Simulation summary

GGA-PBEsol predicts that the point defect La_i (q = 0) in LaFeIn5 in P4/mmm, tetragonal (supercell of 28 atoms) (remark: not the ground state) has a density of states within about 0.4 eV of the Fermi energy of 0.749 states/eV per atom, a spin polarization ratio near the Fermi energy of -34.52 %, a total magnetization of the cell of 5.749 μB and a maximum local spin moment of 1.678 μB.